[B3LYP-D4/C-PCM with no outer waters] aqueous [Au(HSO4)(H2O)3]²⁺, square planar, singlet, ligand bound by 1 sulfuryl O, protonated at sulfuryl O; ligand, in any protonation state: sulfate: O-H bond length of the most positive H = 0.981 Å, zero-point energy = 282.9 kJ/mol, coordination number of Au = 4
[B3LYP-D4/C-PCM with no outer waters] aqueous [Cr(H2PO4)2(H2O)4]⁺, octahedral, quartet, ligand bound by 2 phosphoryl O, protonated at phosphoryl O ×4; ligand, in any protonation state: phosphate: O-H bond length of the most positive H = 0.973 Å, zero-point energy = 474.8 kJ/mol, coordination number of Cr = 6
[B3LYP-D4/C-PCM with no outer waters] aqueous [SbF₄(OH)]²⁻ ion, distorted square-pyramidal environment, total spin 0: O-H bond length of the most positive H = 0.971 Å, zero-point energy = 47.0 kJ/mol, coordination number of Sb = 5
[B3LYP-D4/C-PCM with no outer waters] aqueous [Sc(C₂HO₄)(H₂O)₅]²⁺ ion, distorted pentagonal bipyramidal, singlet, ligand bound by 2 carboxyl O, protonated at carboxyl O; ligand, in any protonation state: oxalate: O-H bond length of the most positive H = 0.982 Å, zero-point energy = 421.9 kJ/mol, coordination number of Sc = 7
[B3LYP-D4/C-PCM with no outer waters] aqueous [TeO(C₃H₂O₄)(OH)₄]²⁻ ion, octahedral, singlet, ligand bound by 1 carboxyl O; ligand, in any protonation state: malonate: O-H bond length of the most positive H = 0.975 Å, zero-point energy = 291.0 kJ/mol, coordination number of Te = 6
[B3LYP-D4/C-PCM with no outer waters] aqueous-phase [WO₂(H₃SiO₄)₂(OH)]−, distorted trigonal bipyramidal, singlet, ligand bound by 2 O, protonated at O ×6; ligand, in any protonation state: silicate: O-H bond length of the most positive H = 0.969 Å, zero-point energy = 300.5 kJ/mol, coordination number of W = 5
[B3LYP-D4/C-PCM with no outer waters] aqueous [WOCl₂(OH)₃]²⁻ ion, spin-1/2 octahedral complex: O-H bond length of the most positive H = 0.970 Å, zero-point energy = 114.0 kJ/mol, coordination number of W = 6
[B3LYP-D4/C-PCM with no outer waters] [PdI(H₂O)₃]⁺ cation in water, square planar, spin multiplicity 1: O-H bond length of the most positive H = 0.975 Å, zero-point energy = 202.2 kJ/mol, coordination number of Pd = 4
[B3LYP-D4/C-PCM with no outer waters] aqueous-phase [CuF₄(H₂O)₂]−, triplet state, octahedral geometry: O-H bond length of the most positive H = 0.973 Å, zero-point energy = 148.9 kJ/mol, coordination number of Cu = 6
[B3LYP-D4/C-PCM with no outer waters] aqueous-phase [Ag(NO₃)₂(H₂O)₂]−, roughly seesaw, singlet, ligand bound by 2 O; ligand, in any protonation state: nitrate: O-H bond length of the most positive H = 0.970 Å, zero-point energy = 208.3 kJ/mol, coordination number of Ag = 4
[B3LYP-D4/C-PCM with no outer waters] aqueous [TiF₄(OH)(H₂O)]²⁻ ion, spin-1/2 octahedral complex: O-H bond length of the most positive H = 0.970 Å, zero-point energy = 112.4 kJ/mol, coordination number of Ti = 6
[B3LYP-D4/C-PCM with no outer waters] aqueous [Ag(C₂O₄)(OH)]²⁻ ion, linear, singlet, ligand bound by 1 carboxyl O; ligand, in any protonation state: oxalate: O-H bond length of the most positive H = 0.969 Å, zero-point energy = 95.1 kJ/mol, coordination number of Ag = 2
[B3LYP-D4/C-PCM with no outer waters] [Pt(C₆H₅N₃)(OH)₄(H₂O)] in aqueous solution, octahedral, singlet, ligand bound by 1 ring N, protonated at ring N; ligand, in any protonation state: benzotriazole: O-H bond length of the most positive H = 0.975 Å, zero-point energy = 495.2 kJ/mol, coordination number of Pt = 6
[B3LYP-D4/C-PCM with no outer waters] aqueous [Hf(H2PO4)2(H2O)6]²⁺, dodecahedral, singlet, ligand bound by 2 phosphoryl O, protonated at phosphoryl O ×4; ligand, in any protonation state: phosphate: O-H bond length of the most positive H = 0.972 Å, zero-point energy = 600.9 kJ/mol, coordination number of Hf = 8